Task: estimate the DFT (PBEsol) result for the band of the wag of GeH2 bonded to two Si (mixed with the twist of GeH2 bonded to two Si; one mode per cell) at the reacting site before the step Cl* + H* → HCl(g) (with one atom from each of two neighbouring top atoms that aren't dimerised (SiH-Cl and GeH-H); each site atom also has an outer H) on otherwise H-covered Si(001)-2×1 (2.4 nm² cell) (remark: not checked against measurements; rough, from few k-points).
Answer: total in-plane IR intensity per cell (both components added) 420 km/mol

Task: estimate the DFT (PBEsol) result for the band of the antisymmetric N-C stretch of CH3 bonded to N (mixed with the rock of CH3 bonded to N; the higher in wavenumber of 2 such; one mode per cell) at the reacting site before the step O-Hf(C5H5)(NMe2)2* → O-HfH(C5H5)(NMe2)* + MeN=CH2 (earlier: HfCp(NMe2)3 binds at O-H and loses NMe2 as HNMe2) on (101)-oriented alpha-cristobalite SiO2 with 4.9 Q3 Si-OH surface sites per nm² (in-plane cell area of 1.6 nm²) (remark: not checked against measurements).
Answer: IR intensity per cell with the field normal to the surface 10 km/mol